Relaxed structures from a DFT study of the etch step (*O)ZrF3 + H2O(g) → *OH + ZrF3(OH)(g) (H2O breaking the last Zr-O back bond; once the site has reacted with 2 HF; Zr in place of the reacting Si atom; the site also has a dative bond to *OH) on α-cristobalite SiO2(101) with 4.9 single silanols per nm²

They can include metastable forms, forms that only their symmetry keeps from distorting, and reference structures, such as a clean host or a free molecule. Many lattices were held, and may come from another functional. Learned potentials proposed many of the starting structures, and made any amorphous part.

A slab (3 F, 19 H, 64 O, 31 Si and 1 Zr atoms), relaxed in r2SCAN+rVV10 with the first 40 atoms held:
118
Lattice="12.8567 0 0 -2.0524 12.6918 0 0 0 25" pbc="T T F"
H 7.08 2.814 6
H 3.353 5.987 6
H -0.375 9.16 6
H 8.755 12.333 6
H 1.73 0.184 6.474
H 10.859 3.357 6.474
H 7.132 6.53 6.474
H 3.405 9.703 6.474
O 5.86 1.102 7.332
O 2.133 4.275 7.332
O 11.262 7.448 7.332
O 7.535 10.621 7.332
Si 6.589 2.542 7.355
Si 2.862 5.715 7.355
Si -0.866 8.888 7.355
Si 8.264 12.061 7.355
Si 2.254 0.295 7.843
O 9.267 0.518 7.774
Si 11.383 3.467 7.843
O 5.539 3.691 7.774
Si 7.656 6.64 7.843
O 1.812 6.864 7.774
Si 3.929 9.813 7.843
O 10.941 10.037 7.774
O 0 2.816 7.898
O 9.129 5.989 7.898
O 5.402 9.162 7.898
O 1.675 12.335 7.898
Si 5.232 0.017 8.345
O 2.383 1.84 8.29
Si 1.505 3.19 8.345
O 11.512 5.013 8.29
Si 10.634 6.363 8.345
O 7.785 8.186 8.29
Si 6.907 9.536 8.345
O 4.058 11.358 8.29
O 7.806 2.577 8.414
O 4.078 5.75 8.414
O 0.351 8.923 8.414
O 9.481 12.096 8.414
Si 5.379 4.897 8.844
Si 10.775 11.235 8.846
Si 9.103 1.714 8.86
O 10.408 2.666 8.868
O 6.68 5.853 8.865
Si 1.65 8.065 8.855
O 2.953 9.027 8.865
O -0.771 12.188 8.867
O 5.28 0.629 9.838
O 1.567 3.826 9.832
O 10.689 7.024 9.813
O 6.886 10.185 9.821
O 5.203 4.312 10.339
O 1.475 7.485 10.348
O 10.535 10.646 10.325
O 8.879 1.12 10.356
H 5.444 11.909 11.123
O 9.272 5.371 11.239
Si 4.7 0.443 11.328
O 0.286 2.119 11.305
Si 0.987 3.57 11.319
Si 10.109 6.756 11.291
Si 6.46 9.949 11.358
O 5.701 8.547 11.527
O 2.082 11.665 11.545
O 3.611 1.594 11.622
O -0.063 4.727 11.694
O 9.1 7.939 11.705
O -0.134 10.204 11.69
O 11.013 0.664 11.848
Si 9.549 1.349 11.841
Si 5.797 4.496 11.833
Si -1.627 10.801 11.78
O 5.421 11.178 11.759
O 7.26 3.798 11.944
O 3.564 7.017 11.908
Si 2.072 7.639 11.851
O 9.727 2.939 12.113
H 6.487 1.521 12.191
O -1.515 12.355 12.206
O 5.993 0.697 12.338
Si 12.521 1.016 12.302
Si 8.795 4.238 12.29
O 5.93 6.034 12.281
O 2.188 9.188 12.295
O 7.773 10.108 12.266
O 2.184 3.611 12.418
O 11.309 6.741 12.363
Si 1.284 10.523 12.399
Si 5.044 7.387 12.461
Si 3.494 2.749 12.765
O 4.814 3.67 12.817
Si -0.236 5.899 12.812
O 1.078 6.835 12.835
Si 8.96 9.136 12.782
O 8.615 0.693 12.949
O 10.332 9.991 12.851
O -0.226 1.652 13.796
O 8.986 4.761 13.817
O 0.962 11.013 13.901
O 5.05 7.819 14.007
Zr 5.276 12.233 13.978
H 8.616 5.616 14.066
O 3.488 2.049 14.244
O 8.586 8.492 14.221
H 5.221 8.753 14.218
O -0.428 5.317 14.304
F 5.924 10.369 14.251
F 3.455 11.524 14.294
H 2.772 1.432 14.436
H 1.778 11.193 14.399
H 12.233 1.175 14.529
H 11.587 4.889 14.494
H 5.318 1.612 14.746
H 7.885 8.932 14.715
O 6.275 1.437 14.841
F 6.08 12.607 15.689
H 6.531 1.601 15.756

A slab (3 F, 19 H, 64 O, 31 Si and 1 Zr atoms), relaxed in r2SCAN+rVV10 with the first 40 atoms held:
118
Lattice="12.8567 0 0 -2.0524 12.6918 0 0 0 25" pbc="T T F"
H 7.08 2.814 6
H 3.353 5.987 6
H -0.375 9.16 6
H 8.755 12.333 6
H 1.73 0.184 6.474
H 10.859 3.357 6.474
H 7.132 6.53 6.474
H 3.405 9.703 6.474
O 5.86 1.102 7.332
O 2.133 4.275 7.332
O 11.262 7.448 7.332
O 7.535 10.621 7.332
Si 6.589 2.542 7.355
Si 2.862 5.715 7.355
Si -0.866 8.888 7.355
Si 8.264 12.061 7.355
Si 2.254 0.295 7.843
O 9.267 0.518 7.774
Si 11.383 3.467 7.843
O 5.539 3.691 7.774
Si 7.656 6.64 7.843
O 1.812 6.864 7.774
Si 3.929 9.813 7.843
O 10.941 10.037 7.774
O 0 2.816 7.898
O 9.129 5.989 7.898
O 5.402 9.162 7.898
O 1.675 12.335 7.898
Si 5.232 0.017 8.345
O 2.383 1.84 8.29
Si 1.505 3.19 8.345
O 11.512 5.013 8.29
Si 10.634 6.363 8.345
O 7.785 8.186 8.29
Si 6.907 9.536 8.345
O 4.058 11.358 8.29
O 7.806 2.577 8.414
O 4.078 5.75 8.414
O 0.351 8.923 8.414
O 9.481 12.096 8.414
Si 5.376 4.898 8.84
Si 9.103 1.711 8.855
O 10.405 2.667 8.866
O 6.683 5.846 8.866
Si 1.651 8.064 8.859
O 2.951 9.027 8.863
Si 10.781 11.239 8.852
O -0.768 12.192 8.864
O 5.235 0.646 9.827
O 1.587 3.874 9.806
O 10.629 6.973 9.836
O 6.937 10.18 9.825
O 8.887 1.075 10.339
O 5.171 4.316 10.33
O 1.478 7.498 10.359
O 10.591 10.685 10.351
H 5.591 12.084 10.974
O 0.18 2.226 11.202
Si 4.655 0.564 11.321
Si 0.924 3.657 11.257
Si 10.027 6.877 11.329
Si 6.343 10.04 11.322
O 5.495 8.671 11.425
O 9.133 5.535 11.479
O 3.57 1.729 11.567
O -0.109 4.853 11.568
O 9.09 8.154 11.609
O 5.384 11.356 11.581
O 2.069 11.797 11.681
Si 9.524 1.406 11.823
Si 5.707 4.568 11.834
Si -1.663 10.924 11.84
O 10.998 0.769 11.93
O 9.66 3.022 11.918
Si 2.015 7.696 11.882
O -0.174 10.311 11.916
O 7.153 3.829 11.986
O 3.494 7.065 12.045
H 6.407 1.776 12.106
O 5.891 6.128 12.184
O -1.509 12.496 12.187
O 5.958 0.93 12.279
Si 12.518 1.149 12.295
Si 8.693 4.244 12.328
O 2.147 9.256 12.272
O 2.056 3.686 12.42
O 11.249 6.869 12.383
Si 5.015 7.479 12.424
O 7.545 10.098 12.396
Si 1.299 10.613 12.512
Si -0.323 5.958 12.743
Si 3.383 2.831 12.761
O 4.674 3.813 12.823
O 0.984 6.908 12.85
Si 8.874 9.249 12.794
O 10.178 10.206 12.87
O 8.581 0.811 12.953
O -0.214 1.81 13.779
O 8.722 4.458 13.947
O 5.273 7.923 13.955
F 4.853 10.607 14.039
Zr 5.077 12.564 13.977
O -0.691 5.207 14.137
O 1.168 11.027 14.059
O 3.15 2.096 14.184
O 8.68 8.549 14.234
H 5.05 8.847 14.17
H 0.589 1.6 14.271
H -0.284 4.348 14.295
H 9.561 4.739 14.337
H 3.788 1.414 14.451
H 7.792 8.25 14.458
H 1.9 11.527 14.457
O 6.899 2.148 14.624
H 7.625 2.795 14.629
F 5.231 0.08 14.665
H 6.293 2.384 15.335
F 6.003 12.526 15.635

A slab (3 F, 19 H, 64 O, 31 Si and 1 Zr atoms), relaxed in r2SCAN+rVV10 with the first 40 atoms held:
118
Lattice="12.8567 0 0 -2.0524 12.6918 0 0 0 25" pbc="T T F"
H 7.08 2.814 6
H 3.353 5.987 6
H -0.375 9.16 6
H 8.755 12.333 6
H 1.73 0.184 6.474
H 10.859 3.357 6.474
H 7.132 6.53 6.474
H 3.405 9.703 6.474
O 5.86 1.102 7.332
O 2.133 4.275 7.332
O 11.262 7.448 7.332
O 7.535 10.621 7.332
Si 6.589 2.542 7.355
Si 2.862 5.715 7.355
Si -0.866 8.888 7.355
Si 8.264 12.061 7.355
Si 2.254 0.295 7.843
O 9.267 0.518 7.774
Si 11.383 3.467 7.843
O 5.539 3.691 7.774
Si 7.656 6.64 7.843
O 1.812 6.864 7.774
Si 3.929 9.813 7.843
O 10.941 10.037 7.774
O 0 2.816 7.898
O 9.129 5.989 7.898
O 5.402 9.162 7.898
O 1.675 12.335 7.898
Si 5.232 0.017 8.345
O 2.383 1.84 8.29
Si 1.505 3.19 8.345
O 11.512 5.013 8.29
Si 10.634 6.363 8.345
O 7.785 8.186 8.29
Si 6.907 9.536 8.345
O 4.058 11.358 8.29
O 7.806 2.577 8.414
O 4.078 5.75 8.414
O 0.351 8.923 8.414
O 9.481 12.096 8.414
Si 5.376 4.897 8.841
Si 9.104 1.711 8.854
O 10.405 2.668 8.866
O 6.682 5.847 8.866
Si 1.651 8.064 8.859
O 2.951 9.028 8.862
Si 10.781 11.239 8.852
O -0.768 12.191 8.864
O 5.238 0.646 9.827
O 1.589 3.874 9.806
O 10.622 6.973 9.838
O 6.931 10.181 9.825
O 8.891 1.071 10.335
O 5.172 4.309 10.328
O 1.483 7.495 10.359
O 10.591 10.686 10.352
H 5.601 12.086 10.981
O 0.183 2.225 11.202
Si 4.652 0.562 11.318
Si 0.926 3.656 11.257
Si 10.025 6.875 11.334
Si 6.344 10.036 11.324
O 5.497 8.668 11.426
O 9.133 5.532 11.487
O 3.566 1.727 11.561
O -0.106 4.852 11.569
O 9.088 8.149 11.626
O 5.389 11.359 11.59
O 2.066 11.794 11.674
Si 9.527 1.404 11.818
Si 5.709 4.56 11.832
Si -1.664 10.924 11.842
O 11.001 0.767 11.93
O 9.663 3.02 11.917
Si 2.017 7.695 11.882
O -0.175 10.308 11.917
O 7.155 3.82 11.987
H 6.409 1.765 12.112
O 3.496 7.065 12.052
O 5.893 6.121 12.175
O -1.507 12.496 12.189
O 5.951 0.923 12.283
Si 12.52 1.148 12.296
Si 8.693 4.238 12.333
O 2.146 9.256 12.269
O 2.059 3.685 12.421
O 11.252 6.868 12.383
Si 5.021 7.471 12.424
O 7.547 10.104 12.394
Si 1.299 10.611 12.51
Si -0.32 5.956 12.745
Si 3.384 2.826 12.759
O 4.677 3.804 12.821
O 0.986 6.907 12.85
Si 8.873 9.254 12.803
O 8.577 0.805 12.939
O 10.179 10.207 12.873
O -0.211 1.813 13.779
Zr 5.086 12.509 13.939
O 8.721 4.445 13.952
O 5.291 7.907 13.956
F 4.793 10.556 13.984
O -0.686 5.207 14.139
O 1.17 11.029 14.056
O 3.149 2.085 14.179
H 5.045 8.826 14.174
H 0.586 1.593 14.276
H -0.287 4.345 14.297
H 9.553 4.739 14.346
O 8.664 8.575 14.252
H 3.794 1.413 14.451
H 7.77 8.284 14.469
H 1.912 11.51 14.458
H 7.663 2.72 14.646
F 5.26 0.045 14.672
O 6.937 2.074 14.66
H 6.385 2.274 15.423
F 6.065 12.394 15.564

A slab (3 F, 19 H, 64 O, 31 Si and 1 Zr atoms), relaxed in r2SCAN+rVV10 with the first 40 atoms held:
118
Lattice="12.8567 0 0 -2.0524 12.6918 0 0 0 25" pbc="T T F"
H 7.08 2.814 6
H 3.353 5.987 6
H -0.375 9.16 6
H 8.755 12.333 6
H 1.73 0.184 6.474
H 10.859 3.357 6.474
H 7.132 6.53 6.474
H 3.405 9.703 6.474
O 5.86 1.102 7.332
O 2.133 4.275 7.332
O 11.262 7.448 7.332
O 7.535 10.621 7.332
Si 6.589 2.542 7.355
Si 2.862 5.715 7.355
Si -0.866 8.888 7.355
Si 8.264 12.061 7.355
Si 2.254 0.295 7.843
O 9.267 0.518 7.774
Si 11.383 3.467 7.843
O 5.539 3.691 7.774
Si 7.656 6.64 7.843
O 1.812 6.864 7.774
Si 3.929 9.813 7.843
O 10.941 10.037 7.774
O 0 2.816 7.898
O 9.129 5.989 7.898
O 5.402 9.162 7.898
O 1.675 12.335 7.898
Si 5.232 0.017 8.345
O 2.383 1.84 8.29
Si 1.505 3.19 8.345
O 11.512 5.013 8.29
Si 10.634 6.363 8.345
O 7.785 8.186 8.29
Si 6.907 9.536 8.345
O 4.058 11.358 8.29
O 7.806 2.577 8.414
O 4.078 5.75 8.414
O 0.351 8.923 8.414
O 9.481 12.096 8.414
Si 5.377 4.895 8.848
Si 10.779 11.238 8.846
Si 9.107 1.715 8.862
O 10.409 2.669 8.865
O 6.678 5.852 8.863
Si 1.648 8.063 8.857
O 2.952 9.025 8.863
O -0.768 12.189 8.867
O 5.228 0.642 9.832
O 1.552 3.842 9.819
O 10.673 7.031 9.809
O 6.942 10.155 9.842
O 5.19 4.308 10.338
O 1.457 7.489 10.349
O 10.549 10.669 10.334
O 8.913 1.114 10.364
H 5.67 12.062 11.056
O 0.105 2.206 11.242
O 9.113 5.477 11.217
Si 4.617 0.544 11.316
Si 0.878 3.626 11.266
Si 9.999 6.825 11.256
Si 6.34 9.979 11.329
O 5.458 8.64 11.419
O 3.532 1.704 11.571
O -0.146 4.832 11.571
O 9.031 8.074 11.583
O 5.442 11.325 11.647
O 2.028 11.772 11.647
Si -1.7 10.901 11.818
Si 9.461 1.474 11.887
H 6.551 1.562 11.949
Si 5.698 4.553 11.86
Si 1.964 7.686 11.879
O -0.211 10.296 11.866
O 9.664 3.075 12.001
O 7.162 3.872 12.047
O 10.908 0.783 12.117
O 3.439 7.049 12.053
O 5.839 6.12 12.207
O -1.595 12.468 12.18
O 5.925 0.897 12.282
Si 8.704 4.339 12.299
O 2.101 9.244 12.269
Si 12.466 1.136 12.358
O 2.022 3.665 12.415
O 11.16 6.795 12.376
Si 4.957 7.461 12.437
O 7.537 9.998 12.434
Si 1.252 10.601 12.491
Si -0.376 5.935 12.741
Si 3.35 2.813 12.763
O 4.651 3.777 12.818
O 0.91 6.912 12.833
Si 8.896 9.143 12.785
O 10.156 10.148 12.844
O 8.388 0.941 12.927
O -0.168 1.754 13.846
O 8.845 4.895 13.809
H 7.263 10.915 13.935
O 5.201 7.931 13.959
O 1.08 11.024 14.027
Zr 4.974 12.498 13.957
O -0.741 5.216 14.149
F 4.55 10.568 14.06
H 0.721 1.664 14.217
O 3.067 2.086 14.179
H 9.733 5.03 14.166
H 4.911 8.834 14.185
O 8.749 8.505 14.255
H -0.276 4.411 14.396
H 7.989 7.945 14.448
H 1.796 11.56 14.414
F 5.086 0.066 14.509
H 3.738 1.464 14.509
O 6.907 11.494 14.639
H 7.593 12.14 14.85
F 7.421 0.71 15.583

A slab (3 F, 19 H, 64 O, 31 Si and 1 Zr atoms), relaxed in r2SCAN+rVV10 with the first 40 atoms held:
118
Lattice="12.8567 0 0 -2.0524 12.6918 0 0 0 25" pbc="T T F"
H 7.08 2.814 6
H 3.353 5.987 6
H -0.375 9.16 6
H 8.755 12.333 6
H 1.73 0.184 6.474
H 10.859 3.357 6.474
H 7.132 6.53 6.474
H 3.405 9.703 6.474
O 5.86 1.102 7.332
O 2.133 4.275 7.332
O 11.262 7.448 7.332
O 7.535 10.621 7.332
Si 6.589 2.542 7.355
Si 2.862 5.715 7.355
Si -0.866 8.888 7.355
Si 8.264 12.061 7.355
Si 2.254 0.295 7.843
O 9.267 0.518 7.774
Si 11.383 3.467 7.843
O 5.539 3.691 7.774
Si 7.656 6.64 7.843
O 1.812 6.864 7.774
Si 3.929 9.813 7.843
O 10.941 10.037 7.774
O 0 2.816 7.898
O 9.129 5.989 7.898
O 5.402 9.162 7.898
O 1.675 12.335 7.898
Si 5.232 0.017 8.345
O 2.383 1.84 8.29
Si 1.505 3.19 8.345
O 11.512 5.013 8.29
Si 10.634 6.363 8.345
O 7.785 8.186 8.29
Si 6.907 9.536 8.345
O 4.058 11.358 8.29
O 7.806 2.577 8.414
O 4.078 5.75 8.414
O 0.351 8.923 8.414
O 9.481 12.096 8.414
Si 5.377 4.894 8.845
Si 10.776 11.238 8.845
Si 9.107 1.714 8.86
O 10.407 2.669 8.866
O 6.677 5.852 8.864
Si 1.651 8.064 8.859
O 2.952 9.029 8.863
O -0.768 12.186 8.865
O 5.239 0.624 9.847
O 1.583 3.869 9.803
O 10.663 7.014 9.819
O 6.909 10.176 9.828
O 5.199 4.282 10.327
O 10.526 10.669 10.328
O 8.909 1.101 10.357
O 1.494 7.494 10.359
H 5.514 11.961 11.019
O 0.225 2.165 11.197
Si 4.656 0.517 11.349
Si 0.938 3.612 11.255
O 9.163 5.443 11.271
Si 10.032 6.808 11.288
Si 6.42 9.96 11.347
O 5.563 8.611 11.487
O 3.588 1.679 11.641
O -0.119 4.783 11.584
O 9.065 8.045 11.645
O -0.161 10.248 11.711
O 5.417 11.254 11.677
O 2.073 11.738 11.652
Si 9.549 1.411 11.849
Si 5.742 4.515 11.834
Si -1.65 10.864 11.785
Si 2.018 7.667 11.888
O 11.016 0.754 11.968
O 9.697 3.012 12.016
O 7.197 3.802 12.007
H 6.511 1.624 12.059
O 3.504 7.047 12.053
O 5.905 6.077 12.174
O -1.503 12.426 12.166
O 5.992 0.839 12.309
Si 12.555 1.097 12.3
Si 8.734 4.275 12.306
O 2.14 9.224 12.309
O 2.088 3.672 12.391
O 11.223 6.774 12.377
O 7.661 10.078 12.351
Si 1.244 10.567 12.446
Si 5.03 7.411 12.453
Si -0.325 5.9 12.746
Si 3.397 2.821 12.804
O 4.713 3.772 12.831
O 0.974 6.865 12.829
Si 8.942 9.179 12.803
O 8.57 0.787 12.942
O 10.271 10.093 12.85
O -0.132 1.747 13.782
O 8.816 4.774 13.842
Zr 5.16 12.296 13.813
O 5.267 7.799 14
O 0.898 10.987 13.956
H 0.702 1.576 14.24
O 3.127 2.163 14.245
H 9.688 4.984 14.203
O -0.677 5.185 14.16
H 5.252 8.74 14.243
F 5.656 10.461 14.241
O 8.738 8.557 14.275
F 3.278 12.031 14.312
H -0.268 4.334 14.353
H 1.623 11.415 14.435
H 7.91 8.105 14.469
H 3.917 2.044 14.82
F 7.57 0.374 15.545
O 5.488 2.182 15.538
H 5.87 3.06 15.627
H 6.152 1.565 15.881
